gas-phase reaction Si(NMe2)3(Me-amd) → Si(NMe2)3 + Me-amd, Me-amd: N,N'-dimethylacetamidinato
functional: a collision-limit estimate on ωB97M(2)//PBE0-D3(BJ)
remark: not checked against measurements
common logarithm of an upper bound on the high-pressure-limit rate constant in s⁻¹ at 200 °C: -24.7
common logarithm of an upper bound on the high-pressure-limit rate constant in s⁻¹ at 300 °C: -16.6
common logarithm of an upper bound on the high-pressure-limit rate constant in s⁻¹ at 400 °C: -10.9